{"compound": "Sn2KRbO3", "space_group": "R-3m, no. 166", "method": "PBE", "CBM effective mass [m_e]": 0.32}
{"compound": "ordered Cs0.5Li0.5Br0.75Cl0.25", "space_group": "P4mm, no. 99", "method": "PBE", "CBM effective mass [m_e]": 0.38}
{"compound": "boron nitride (BN)", "space_group": "Fmm2, no. 42", "system": "sheet, 1 layer", "method": "rev-vdW-DF2", "CBM effective mass [m_e]": 0.96}
{"compound": "ordered Cd0.25Hg0.25Zn0.5S", "space_group": "P3m1, no. 156", "method": "vdW-DF-cx", "CBM effective mass [m_e]": 0.10}
{"compound": "yttrium niobate (YNbO4)", "space_group": "P2/c, no. 13", "method": "PBEsol", "CBM effective mass [m_e]": 1.77}
{"compound": "SiTeS", "space_group": "I2_12_12_1, no. 24", "method": "mBJ", "CBM effective mass [m_e]": 0.55}
{"compound": "GeBi2Te4", "space_group": "R-3m, no. 166", "system": "sheet, 1 layer", "method": "rVV10", "CBM effective mass [m_e]": 0.10}
{"compound": "ordered Hf0.5Zr0.5Se2", "space_group": "P2/c, no. 13", "system": "sheet, 2 layers", "method": "r2SCAN+D3(BJ)", "remark": "doubtful", "CBM effective mass [m_e]": 0.39}
{"compound": "SnZnHgSe4", "space_group": "I-4, no. 82", "method": "GLLB-SC", "CBM effective mass [m_e]": 0.13}
{"compound": "ordered PbSe0.625S0.375", "system": "sheet", "method": "r2SCAN", "CBM effective mass [m_e]": 0.16}
{"compound": "PbGe4C5", "space_group": "R3m, no. 160", "method": "GFN1-xTB (tight binding)", "CBM effective mass [m_e]": 0.34}
{"compound": "2H-tungsten ditelluride", "space_group": "P6_3/mmc, no. 194", "system": "sheet, 2 layers", "method": "LDA", "CBM effective mass [m_e]": 0.44}
{"compound": "NaLiTaNbO6", "space_group": "R3", "method": "LDA", "remark": "doubtful", "CBM effective mass [m_e]": 2.79}
{"compound": "SnTiHf2Pb4O12", "space_group": "I4mm, no. 107", "method": "LDA", "CBM effective mass [m_e]": 0.31}
{"compound": "3R-MoS2", "space_group": "R3m", "system": "sheet, 1 layer", "method": "LDA", "CBM effective mass [m_e]": 0.46}
{"compound": "Cd12S10TeSe", "space_group": "P1", "method": "LDA", "CBM effective mass [m_e]": 0.08}
{"compound": "Pb5SnO8", "space_group": "P4_22_12, no. 94", "method": "optB86b-vdW", "CBM effective mass [m_e]": 0.37}
{"compound": "ordered Si0.5Ge0.5O2", "space_group": "Pnc2, no. 30", "method": "PBEsol", "CBM effective mass [m_e]": 0.32}
{"compound": "SiC2O6", "space_group": "C222, no. 21", "method": "r2SCAN", "CBM effective mass [m_e]": 0.58}
{"compound": "Sn3ZrSi4S2O14", "space_group": "Pm, no. 6", "method": "r2SCAN", "CBM effective mass [m_e]": 0.41}
{"compound": "Cs3OI", "space_group": "P6_3/mmc, no. 194", "method": "LDA", "CBM effective mass [m_e]": 0.28}
{"compound": "ordered ZnS0.75Se0.25", "space_group": "Pmm2, no. 25", "method": "r2SCAN", "CBM effective mass [m_e]": 0.18}
{"compound": "TiAg4S4", "space_group": "I-42m, no. 121", "method": "PBE", "remark": "doubtful", "CBM effective mass [m_e]": 1.39}
{"compound": "MoSSe", "space_group": "P6_3mc, no. 186", "system": "sheet, 1 layer", "method": "r2SCAN+rVV10", "CBM effective mass [m_e]": 0.53}